With transition-state theory on rev-vdW-DF2//r²SCAN+rVV10 (no better than guessing on published processes), we obtain for the initial uptake of (cyclopentadienyl)trimethoxohafnium with no inhibitor on Cu2O(100) with 5.6 bridging OH per nm² (a model of copper's native oxide) versus amorphous SiO2 with 4.1 OH per nm² (precursor at 10 Pa) (remark: this method missed its lab check on sticking probabilities; first steps on ideal surfaces, not a film's selectivity; one patch of a glass that a learned potential made; the slab has a lower form; this approach missed its lab check on selectivity) a log10 of the uptake rate on oxidised Cu over that on SiO2 (150 °C) of -0.1, a log10 of the uptake rate on oxidised Cu over that on SiO2 (250 °C) of -0.6 and a log10 of the uptake rate on oxidised Cu over that on SiO2 (350 °C) of -0.5.